[PBEsol] (11-20) RhTi2C surface (R-3m), 7.4 Å film: near-Fermi-level density of states (DOS, window half-width ≈ 0.2 eV) = 0.776 states/eV per atom
[r2SCAN+D3(BJ)-ATM] (001) V2Ti3N4 surface (C2/m), 12.4 Å film: near-Fermi-level density of states (DOS, window half-width ≈ 0.2 eV) = 0.581 states/eV per atom
[SG4] (110) CoRu3WSi5 surface (P4mm), 4.1 Å film: near-Fermi-level density of states (DOS, window half-width ≈ 0.2 eV) = 0.654 states/eV per atom
[HSE06] RhLaPF (P4/nmm): near-Fermi-level density of states (DOS, window half-width ≈ 0.2 eV) = 0.168 states/eV per atom
[r²SCAN] (010) RbFrO4 surface (C2/m), 4.3 Å film: near-Fermi-level density of states (DOS, window half-width ≈ 0.2 eV) = 1.934 states/eV per atom
[optB88-vdW] CuSr, (11-20) thin film, about 8 Å thick, with Ag for the outermost Cu: near-Fermi-level density of states (DOS, window half-width ≈ 0.2 eV) = 0.569 states/eV per atom
[r²SCAN] Au4YLa, (101) thin film, about 10 Å thick, with Pd for the outermost Au: near-Fermi-level density of states (DOS, window half-width ≈ 0.2 eV) = 0.513 states/eV per atom
[r2SCAN+D3(BJ)] (101) Nb4TaGe3 surface (I4/mcm), 9.1 Å film: near-Fermi-level density of states (DOS, window half-width ≈ 0.2 eV) = 0.562 states/eV per atom
[optB88-vdW] (100) Sn2Rh2Sr surface (P4/nmm), 9.0 Å film: near-Fermi-level density of states (DOS, window half-width ≈ 0.2 eV) = 0.647 states/eV per atom
[r²SCAN] (100) MoTiNb2C4 surface (I-4m2), 4.4 Å film (remark: doubtful): near-Fermi-level density of states (DOS, window half-width ≈ 0.2 eV) = 0.346 states/eV per atom
[PBEsol] (001) ScCeSi surface (I4/mmm), 7.8 Å film (remark: doubtful): near-Fermi-level density of states (DOS, window half-width ≈ 0.2 eV) = 3.479 states/eV per atom, max. atomic spin moment m_s = 0.980 μB
[PBEsol] TiInAgS3, (010) thin film, about 8 Å thick (on the ordered crystal's own axes), with Tl for the outermost In: near-Fermi-level density of states (DOS, window half-width ≈ 0.2 eV) = 0.159 states/eV per atom
[optB88-vdW] Cu3Ca (R-3m): near-Fermi-level density of states (DOS, window half-width ≈ 0.2 eV) = 0.396 states/eV per atom, ⟨v_F⟩ = 7.484 10⁵ m/s
[r²SCAN] InCuAuHf (F-43m): near-Fermi-level density of states (DOS, window half-width ≈ 0.2 eV) = 0.312 states/eV per atom, ⟨v_F⟩ = 7.636 10⁵ m/s
[SG4] PtCa2As2, (001) thin film, about 10 Å thick (on the ordered crystal's own axes), with Bi for the outermost As: near-Fermi-level density of states (DOS, window half-width ≈ 0.2 eV) = 0.454 states/eV per atom
[HSE06] (001) RuNb2 surface (I4/mmm), 9.6 Å film: near-Fermi-level density of states (DOS, window half-width ≈ 0.2 eV) = 1.213 states/eV per atom
[AM05] (110) Al3ZnNi4 surface (P4/mmm), 6.1 Å film: near-Fermi-level density of states (DOS, window half-width ≈ 0.2 eV) = 0.467 states/eV per atom
[PBEsol+SOC] Ce2Pd2Cd (P4/mbm): near-Fermi-level density of states (DOS, window half-width ≈ 0.2 eV) = 2.979 states/eV per atom, max. atomic spin moment m_s = 0.456 μB, max. abs. orbital moment on a single atom = 0.507 μB
[AM05] Co2Pt, (110) film, about 7 Å thick ({100} on the underlying cubic axes), with Rh for the outermost Co: near-Fermi-level density of states (DOS, window half-width ≈ 0.2 eV) = 1.514 states/eV per atom, near-E_F spin polarization = -13.60 %, max. atomic spin moment m_s = 1.758 μB
[HSE06] VPd2Ag (P4/mmm): near-Fermi-level density of states (DOS, window half-width ≈ 0.2 eV) = 0.575 states/eV per atom, ⟨v_F⟩ = 5.212 10⁵ m/s
[r²SCAN] SnVZrSe6 (Cm), two-dimensional (2D) nanosheet, 2 layers: near-Fermi-level density of states (DOS, window half-width ≈ 0.2 eV) = 0.307 states/eV per atom, max. atomic spin moment m_s = 1.454 μB
[HSE06] (101) Cu4Pd5V surface (P4/mmm), 11.8 Å film: near-Fermi-level density of states (DOS, window half-width ≈ 0.2 eV) = 0.261 states/eV per atom, near-E_F spin polarization = 15.65 %, max. atomic spin moment m_s = 2.191 μB
[TM] LaIrSbO (P4/nmm): near-Fermi-level density of states (DOS, window half-width ≈ 0.2 eV) = 0.336 states/eV per atom
[LDA] ordered SnAs0.8P0.2 (I4/mmm) (remark: doubtful): near-Fermi-level density of states (DOS, window half-width ≈ 0.2 eV) = 0.415 states/eV per atom